HfSiO4 (F-43m)
functional: optB86b-vdW
calculated band gap: 4.56 eV
observed: HfSiO4 (amorphous): band gap = 6.0 eV

hexagonal close-packed Re
functional: PW91
remark: doubtful
mean Fermi velocity: 5.007 10⁵ m/s

Nb2CSi (R-3m)
functional: vdW-DF-cx
remark: doubtful: it includes the strain energy of another functional's geometry
energy of formation: -0.50 eV/atom

LaPd3Se4 (Pm-3n), under biaxial strain of +1.5% in the (110) plane
functional: PBE
energy relative to the unstrained cell: 3.236 meV/atom
mean in-plane stress, positive in tension: 1.531 GPa

rock-salt InN (Fm-3m), fixed ScN cell
functional: rSCAN
calculated smallest direct gap: 2.221 eV
observed: unstrained InN (P63mc): band gap = 0.7 eV (300 K, direct)

Fe2AsCl, sheet, -1.6% uniaxial strain along a shortest lattice vector
functional: PET-OMat-S (machine-learned potential)
energy relative to the unstrained cell: -0.051 meV/atom
uniaxial stress, positive in tension: -0.023 N/m

NaLaZr2O6 (P4/mmm), external pressure of 8 GPa
functional: MACE-MPA-0 (machine-learned potential)
volume: 13.7 Å³/atom

LaLuAl2O6 (R32), +3% (0001) biaxial strain, out-of-plane dimension fixed
functional: PET-OMAD-S (machine-learned potential)
energy relative to the unstrained cell: 27.30 meV/atom
mean in-plane stress, positive in tension: 12.89 GPa

Sn2Ge2S4TeSe3, free-standing 2D crystal, biaxially strained in plane by +0.8%
functional: PBEsol
remark: doubtful: the k-mesh, or the interpolation on it, may be too coarse
shortest distance from Ge to its first shell of neighbours: 2.482 Å

AuAgIn3 (C2)
functional: r2SCAN+rVV10
remark: doubtful
density of states within about 0.2 eV of the Fermi level: 0.351 states/eV per atom

Tl6AsSbO6 (Cm)
functional: HSE06@PBE
calculated band gap: 2.00 eV

GdZn3As3 (Pnma)
functional: PBE+U
net moment: 1.00 μB/atom